First-principles data

Crystal; Symmetry; Functional; Result
CoNbTa; Fmmm, orthorhombic; DFT (r2SCAN); "Ta 5d partial density of states at the Fermi level per eV per Ta atom 0.72; Nb 4d partial density of states at the Fermi level per eV per Nb atom 0.83; Co 3d partial density of states at the Fermi level per eV per Co atom 0.51"
Mo4V7Nb; P-1, triclinic; DFT (r2SCAN); "Nb 4d partial density of states at the Fermi level per eV per Nb atom 0.64; V 3d partial density of states at the Fermi level per eV per V atom 1.32; Mo 4d partial density of states at the Fermi level per eV per Mo atom 0.50"
Al7Ta8; P4_2/mnm, tetragonal; DFT (r2SCAN); "Ta 5d partial density of states at the Fermi level per eV per Ta atom 0.77; Al 3p partial density of states at the Fermi level per eV per Al atom 0.21"
Al2Cu4ZrSc; P4/mmm, tetragonal; DFT (r2SCAN); "Sc 3d partial density of states at the Fermi level per eV per Sc atom 0.37; Zr 4d partial density of states at the Fermi level per eV per Zr atom 0.46; Cu 3d partial density of states at the Fermi level per eV per Cu atom 0.060; Al 3p partial density of states at the Fermi level per eV per Al atom 0.20"
Pd2IrTi3; P4/mmm, tetragonal; DFT (r2SCAN); "Ti 3d partial density of states at the Fermi level per eV per Ti atom 1.29; Ir 5d partial density of states at the Fermi level per eV per Ir atom 0.33; Pd 4d partial density of states at the Fermi level per eV per Pd atom 0.29"
La4FeAl; P-1; DFT (r2SCAN); "La 5d partial density of states at the Fermi level per eV per La atom 0.76; La 4f partial density of states at the Fermi level per eV per La atom 0.095; Fe 3d partial density of states at the Fermi level per eV per Fe atom 0.64; Al 3p partial density of states at the Fermi level per eV per Al atom 0.43"
Pd5LaCaGe2; P4/mmm, tetragonal; DFT (r2SCAN); "Ca 3d partial density of states at the Fermi level per eV per Ca atom 0.37; La 5d partial density of states at the Fermi level per eV per La atom 0.28; La 4f partial density of states at the Fermi level per eV per La atom 0.041; Pd 4d partial density of states at the Fermi level per eV per Pd atom 0.20; Ge 4s partial density of states at the Fermi level per eV per Ge atom 0.031; Ge 4p partial density of states at the Fermi level per eV per Ge atom 0.57"
GaCr3CN; P-3m1, trigonal; DFT (r2SCAN); "Cr 3d partial density of states at the Fermi level per eV per Cr atom 0.71; Ga 4s partial density of states at the Fermi level per eV per Ga atom 0.033; Ga 4p partial density of states at the Fermi level per eV per Ga atom 0.13; C 2p partial density of states at the Fermi level per eV per C atom 0.22; N 2p partial density of states at the Fermi level per eV per N atom 0.044"
AlAg2F6; P2_1/c, monoclinic; DFT (r2SCAN); "Ag 4d partial density of states at the Fermi level per eV per Ag atom 0.58; Al 3p partial density of states at the Fermi level per eV per Al atom 0.006; F 2p partial density of states at the Fermi level per eV per F atom 0.078"
Zn5IrNi6; Immm, orthorhombic; DFT (r2SCAN); "Ni 3d partial density of states at the Fermi level per eV per Ni atom 0.76; Ir 5d partial density of states at the Fermi level per eV per Ir atom 1.60; Zn 3d partial density of states at the Fermi level per eV per Zn atom 0.014"
PtBa3LiO6; R-3c, rhombohedral; DFT (r2SCAN); "Ba 5d partial density of states at the Fermi level per eV per Ba atom 0.088; Pt 5d partial density of states at the Fermi level per eV per Pt atom 2.28; O 2p partial density of states at the Fermi level per eV per O atom 0.62"
Sn4RhLa2; Amm2, orthorhombic; DFT (r2SCAN); "La 5d partial density of states at the Fermi level per eV per La atom 0.59; La 4f partial density of states at the Fermi level per eV per La atom 0.098; Rh 4d partial density of states at the Fermi level per eV per Rh atom 0.57; Sn 5s partial density of states at the Fermi level per eV per Sn atom 0.044; Sn 5p partial density of states at the Fermi level per eV per Sn atom 0.36"